First-principles data

WC gives Hf2AgPdCu2 in I4/mmm, tetragonal (remark: doubtful: it includes the strain energy of another functional's geometry) a ΔE_mix vs. P4/mmm HfPdCu and P4/mmm HfAgCu of -19.94 meV/atom. r2SCAN+SOC gives a Lu atom occupying a Ru lattice site (Lu_Ru) (site 1 of 2) in 9R-barium ruthenate (1 out of 6) a density of states N(E) averaged over approximately E_F ± 0.4 eV of 0.580 states/eV per atom. HSE12s gives Zr3CrO in Cmcm, orthorhombic a volume per atom of 16.3 Å³ per atom. GGA-PBEsol gives Ca2Pb4Te2Se3S in Pmmm, orthorhombic a median optical transition energy E_med of 2.878 eV and a ΔE_mix vs. Pmmm Ca2Pb4Te3Se3 and Pmmm Ca2Pb4Se3S3 of 3.204 meV/atom. rev-vdW-DF2 gives a vanadium atom occupying a Sn lattice site in 2H-tin disulfide (1 out of 9) a substitution energy E_sub of -0.50 eV. HSEsol gives MgAu6Ag in P-6m2, hexagonal a density of states N(E) averaged over approximately E_F ± 0.4 eV of 0.255 states/eV per atom. r²SCAN gives Hf4Zr2TiN7 in R3m, rhombohedral an E_f of -1.90 eV/atom. r²SCAN gives BaPdO3(11-20) in P63mc, hexagonal (5.7 Å thin film) an electron affinity (EA) of 3.13 eV.